Calculated properties

theta-phase CuAl2, (101)[010] symmetric tilt GB, Si on Al site, solute on the Al site 3.5 Å away from the interface plane, boundary area of 0.92 nm² per solute atom
functional: r2SCAN
remark: not checked against measurements; a lower structure of the clean boundary exists
segregation energy relative to a substitutional site in bulk CuAl2 (negative = favorable segregation): -0.06 eV